Simulation summary

V8N (space group P42/mnm), dilute solid solution of silicon / r²SCAN (remark: it replaces V; with a chemical potential of -0.03 eV for the replaced atom) / impurity solution energy relative to its pure element -1.39 eV